| Compound | Space group | Case | Functional | Remark | E_form [eV] |
|---|---|---|---|---|---|
| TaFe2Pb3O9 | P-3m1 | neutral lead vacancy defect (site 2 of 2), 30-site supercell, all Δμ = 0 relative to the elemental phases | DFT (PBEsol) | - | 2.78 |
| AgAl7 | P4/mmm | neutral antisite silver on the aluminum sublattice (site 3 of 4), 32-atom simulation cell, Al-rich chemical potentials | PET-MAD-S 1.6 (machine-learned potential) | - | 0.09 |
| Ni7B3 | P6_3mc | neutral boron vacancy defect, 40-atom simulation cell, Ni-rich chemical potentials | r²SCAN+rVV10 | - | 0.50 |
| TiAlN2 | I-42d | neutral antisite titanium on the aluminum sublattice, 32-site supercell, all Δμ = 0 relative to the elemental phases | WC | doubtful: it includes the strain energy of another functional's geometry | -0.98 |